Computed values

InGaZnO$_4$ (amorphous, quench rate = 3 K/ps), O atom (bonded to 1 In and 3 Zn; 2.92 Å from the defect) at an O vacancy holding one H (charge -1; as H on metal; the missing O was bonded to 3 In; nearest metals In at 1.9 Å, In at 1.9 Å, In at 2.0 Å, Zn at 2.9 Å and Ga at 3.5 Å) by r2SCAN meta-GGA (remark: not checked against measurements; a learned potential made the glass; metals trap two of the electrons, and in HSE06 such forms are almost never as stable as charge +1; includes a lasting rearrangement of the glass; without the cell's charged background, about 0.2 eV higher per unit of positive charge; with the core hole its sign may differ) → initial-state oxygen 1s core-electron binding energy minus its mean value in the film without defects -0.03 eV, initial-state oxygen 1s core-electron binding energy minus that of the same atom without the defect 0.29 eV